Calculated properties

* Sr3Mg2Cu2As4 (space group P-3m1): DFT-PBEsol hole mass (harmonic mean over directions) 0.109 m_e, shear modulus (Hill average) 41.61 GPa, Young's modulus (Hill average) 100.8 GPa, elastic constant C11 127.1 GPa, elastic constant C12 36.84 GPa
* BeMg2ZnTe4 (space group P-42m): DFT-PBEsol hole mass (harmonic mean over directions) 0.357 m_e, shear modulus (Hill average) 17.81 GPa, Young's modulus (Hill average) 47.15 GPa, highest zone-centre vibration of the computed cell 414.8 cm⁻¹, energy of mixing from BeZn3Te4 and BeMg3Te4 in the P-43m structure 11.94 meV/atom, Poisson's ratio (Hill average) 0.324
* SnHfO3 (space group P21/m): DFT (LDA) hole mass (harmonic mean over directions) 1.104 m_e
* SrBeSi2As4 (space group I-4): TASK hole mass (harmonic mean over directions) 0.376 m_e
* Mg3BN3 (space group P4/mmm): DFT-r2SCAN (remark: doubtful) hole mass (harmonic mean over directions) 1.037 m_e
* Sc4In3N7 (space group R3m): DFT-r2SCAN hole mass (harmonic mean over directions) 0.432 m_e
* GaNbO4 (space group Pnc2): DFT-r2SCAN hole mass (harmonic mean over directions) 2.153 m_e, energy relative to the C2/m structure 22.56 meV/atom
* PbSbO2F (space group P21/m): rVV10 (remark: doubtful) hole mass (harmonic mean over directions) 1.564 m_e